Calculated properties

Within GGA-PBEsol, ZnNi3O4 (R-3m) (-1% biaxial strain in the (0001) plane) is found to have a strain perpendicular to the (0001) plane of 1.209 %.
Within GGA-PBEsol, TaVC2 (P4/mmm) is found to have an elastic stiffness constant C13 of 120.7 GPa, an elastic stiffness constant C33 of 740.9 GPa, an elastic stiffness constant C44 of 186.1 GPa, a Poisson's ratio (Voigt–Reuss–Hill average) of 0.220, a longitudinal wave speed c_L in a polycrystal of 7.715 km/s and a transverse sound velocity v_t of the polycrystalline aggregate of 4.623 km/s.
AuIn4 (Ccce) ((001) in-plane biaxial strain of +1.5%, no out-of-plane cell relaxation) was studied in GGA-PBE, where its density of electronic states g(E) within roughly 0.2 eV on either side of the Fermi level equals 0.413 states/eV per atom, its E_strain equals 3.463 meV per atom and its mean in-plane stress (negative in compression) equals 1.305 GPa.
Within GGA-PBEsol, Zr2Fe4SnC (P4/mmm) (remark: doubtful: the average over energy may be far from the value at the Fermi level itself, and can even change the other way) is found to have a density of electronic states g(E) within roughly 0.2 eV on either side of the Fermi level of 0.287 states/eV per atom.
Mg2CdCo3O6 (P3m1) was studied in GGA-PBE, where its net magnetization equals 0.75 Bohr magnetons per atom.
Mo3SnS4Se4 (Pmm2) was studied in vdW-DF-cx, where its V/N equals 20.8 A^3/atom.
ordered Ba0.5Sr0.5HfO3 (Cmmm) was studied in MACE-MPA-0 (machine-learned potential), where its Hill-averaged shear modulus G_H equals 93.96 GPa, its Hill Young's modulus E_H equals 234.1 GPa, its Poisson's ratio (Voigt–Reuss–Hill average) equals 0.246, its longitudinal wave speed c_L in a polycrystal equals 5.991 km/s, its transverse sound velocity v_t of the polycrystalline aggregate equals 3.478 km/s and its elastic-constant Debye temperature T_D equals 471.3 K.
Within HSE06, BiSb3Se2Te4 (R3m) is found to have a calculated energy gap of 0.31 eV.
As measured, Si (Fd-3m) has a smallest direct gap of 3.5 eV (single crystal, approximate). Within SCAN, diamond cubic Si (Fd-3m) is found to have a calculated min. direct gap of 2.864 eV.
Hf4SSe6Te (Pm) (+2.4% biaxial strain in the (001) plane) was studied in PBE+D3(BJ), where its d_max from S to its first coordination shell equals 2.562 Å and its strain perpendicular to the (001) plane equals -1.122 %.
Within GGA-PBEsol, AlGa3O6 (Cm) is found to have an enthalpy of formation of -2.20 eV per atom.
Within HSE03, ordered Sr0.5Ca0.5HfO3 (Fm-3m) (fixed SrCaTi2O6 cell) is found to have a calculated min. direct gap of 5.286 eV.
PbZnSeTe (R3m) was studied in MACE-MPA-0+D3(BJ) (machine-learned potential), where its V/N equals 32.4 A^3/atom.
NaAgClI (P4/mmm) was studied in GGA-PBEsol, where its V/N equals 25.7 A^3/atom.
Hf3NbO8 (I-42m) ([001] axis strained uniaxially by -0.5%) was studied in GGA-PBEsol (remark: doubtful: the average over energy may be far from the value at the Fermi level itself, and can even change the other way), where its density of electronic states g(E) within roughly 0.4 eV on either side of the Fermi level equals 0.339 states/eV per atom.
In2GaN3 (P3m1) was studied in GGA-PBEsol, where its unit-cell parameter a equals 3.417 Å, its c equals 16.75 Å, its volumetric mass density equals 6.695 g/cm^3 and its average nearest-neighbour interatomic distance equals 2.054 Å.